Computed values

According to HSE06 hybrid DFT, Cd2CsP2Rb in P-3m1, trigonal has a theoretical E_g (direct) of 0.920 eV and a hole effective mass (harmonic mean over directions) of 0.161 m0.
According to r2SCAN+D3(BJ), GeTe4Ti in Cmc21, orthorhombic has a cell length a of 3.903 Å, a unit-cell edge length b of 15.96 Å, a unit-cell parameter c of 10.84 Å, a volumetric mass density of 6.209 g/cm3, an average nearest-neighbor distance of 2.691 Å and an average interlayer spacing of 7.978 Å.
At the GAM level, neutral V_Zn (5-fold site) in Ca2Ga4SiZn3 in P-4m2, tetragonal (30-atom simulation cell) shows a DOS near E_F (about ±0.4 eV) of 0.310 states/eV per atom.
At the r2SCAN meta-GGA level, a neutral Al interstitial in Pd5Al3 in P63/mcm (32-atom cell) (remark: doubtful: the average over energy may be far from the value at the Fermi level itself, and can even change the other way) shows a DOS near E_F (about ±0.4 eV) of 0.281 states/eV per atom.
At the rMS-RPBEl level, Sn substituting for Nb in Zr2Ti2NbN5 in R-3m (1 in 4) (remark: doubtful: it includes the strain energy of another functional's geometry) shows a substitution energy of 4.96 eV.
At the HSE12 level, thortveitite (Sc2Si2O7) in C2/m shows a theoretical maximum gap around the Fermi energy of 7.009 eV and a theoretical energy gap between occupied and unoccupied states of 7.009 eV.
According to DFT (PBEsol), CaSe2Sn in P4/mmm, tetragonal has a bulk modulus of 54 GPa.
According to r2SCAN+rVV10, neutral V_Ni in Ni2PtZn3Zr3 in P31m, trigonal (27-atom supercell, elemental reference states) has a defect formation enthalpy ΔH_f of 1.91 eV.
According to r2SCAN meta-GGA, a neutral Mg-on-Al antisite (site 2 of 3) in MgLa2Zn3Al4 in P-4m2 (30-atom cell) has a mean outward relaxation of the nearest neighbours around the defect of 0.062 Å and a displacement d_max of the most displaced host atom of 0.065 Å.
At the r2SCAN meta-GGA level, HfCoGe in P4/nmm shows a cell length a of 3.786 Å and a unit-cell parameter c of 6.355 Å.
According to DFT (PBEsol), a (001) slab of O4TaZr in P21/c, monoclinic (thickness t = 5.3 Å) has a surface energy γ of 1.20 J/m^2.
At the HSE06 hybrid DFT level, Li substituting for Ga (5-fold site) in La2Au4ZnGa3 in P-4m2 (1 in 12) (remark: doubtful) shows a substitution energy of 0.57 eV.
At the HISS level, the (11-20) surface of La4Zn3Ga in R-3m (13.1 Å film) shows a theoretical bandgap energy of 0.00 eV.
At the r2SCAN meta-GGA level, BaLaNO in Pmc21, orthorhombic (remark: doubtful: it relaxed to a cell whose proportions differ from the given one's by over 8%) shows a ΔE_f of -2.06 eV/atom.
At the HSE06 hybrid DFT level, a (001) slab of NbPtSi in Pnma, orthorhombic (thickness t = 11.0 Å) shows a vacuum work function of 4.52 eV.
According to DFT (PBEsol), La5Si2Te in Fmmm, orthorhombic has a cell length a of 11.27 Å, a unit-cell edge length b of 11.27 Å and a unit-cell parameter c of 14.20 Å.
At the EAM (force field) level, Ni5Pt4 in I4/mmm, tetragonal shows a c44 of 80.96 GPa, a highest Γ-point phonon frequency of the simulation cell of 249.5 1/cm, a ν_H of 0.374, a v_L (polycrystal) of 4.179 km/s, a transverse acoustic velocity v_T in polycrystalline form of 1.877 km/s and a Debye characteristic temperature from elastic data of 272.7 K.
At the HSE06 hybrid DFT level, GeNi3Se4 in I-42m, tetragonal shows a DOS near E_F (about ±0.4 eV) of 0.564 states/eV per atom.
At the r2SCAN meta-GGA level, CsLi3Nb4S12 in Im-3 shows a mean atomic volume of 20.0 Å3/atom.
According to PET-OMat-S (machine-learned potential), I6MnRb2 in Fm-3m, cubic has a v_L (polycrystal) of 1.846 km/s, a transverse acoustic velocity v_T in polycrystalline form of 1.090 km/s and a Debye characteristic temperature from elastic data of 103.3 K.
At the HSE06 hybrid DFT level, a (100) slab of Ca3Y in P4/nmm, tetragonal (thickness t = 9.4 Å) shows a vacuum work function of 2.80 eV.
At the r2SCAN meta-GGA level, Y2PdAg in P4/mmm shows a cell length a of 3.547 Å, a unit-cell parameter c of 7.191 Å, a volumetric mass density of 7.198 g/cm3, an average nearest-neighbor distance of 3.059 Å and a min. internuclear distance of 3.032 Å.
At the SevenNet-0 (machine-learned potential) level, Co3In in Pm-3m, cubic shows a mean atomic volume of 13.1 Å3/atom.
According to HSE06 hybrid DFT, Sn substituting for Ga in MnGaGe in P4/nmm (1 in 8) has a DOS near E_F (about ±0.4 eV) of 0.290 states/eV per atom, a near-E_F spin polarization of -4.60 % and a highest spin magnetic moment among all atomic sites of 4.073 μ_B.
At the DFT-LDA level, a (010) slab of FeSbSe in P21/c, monoclinic (thickness t = 12.1 Å) shows an ionization potential (IP) of 4.86 eV.
According to DD-RSH-CAM, Se_S (site 1 of 2) in IrKS2 in R3m, rhombohedral (1-in-14 replacement) has a theoretical maximum gap around the Fermi energy of 2.654 eV and a theoretical energy gap between occupied and unoccupied states of 2.654 eV.
According to PET-OMat-S (machine-learned potential), a neutral Ga vacancy in Au5AgGa2 in I4/mcm (32-atom cell, from the pure elements) has a defect formation enthalpy ΔH_f of 0.27 eV.
According to r2SCAN+SOC, a (001) slab of RuTa2 in I4/mmm, tetragonal (thickness t = 4.8 Å) has a surface energy γ of 3.72 J/m^2.
According to r2SCAN meta-GGA, CaGeO7SiZr in P1, triclinic has a polycrystalline shear modulus in the Voigt-Reuss-Hill approximation of 60.70 GPa, an isotropic Young's modulus in the Voigt–Reuss–Hill (VRH) scheme of 159.2 GPa, a ν_H of 0.312, a v_L (polycrystal) of 7.458 km/s, a transverse acoustic velocity v_T in polycrystalline form of 3.900 km/s and a Debye characteristic temperature from elastic data of 552.2 K.
According to HSE06 hybrid DFT, the (100) surface of La2Pt2In in P4/mbm (7.8 Å film) (remark: doubtful: it includes the strain energy of another functional's geometry) has a surface energy γ of 1.23 J/m^2.
According to DFT (PBEsol), a (010) slab of Cd2MgSe3 in Imm2, orthorhombic (thickness t = 6.4 Å) has a surface energy γ of 0.38 J/m^2.
According to r2SCAN meta-GGA, a (11-20) slab of PdPt in P-6m2, hexagonal (thickness t = 4.1 Å) (remark: doubtful) has a DOS near E_F (about ±0.2 eV) of 2.278 states/eV per atom.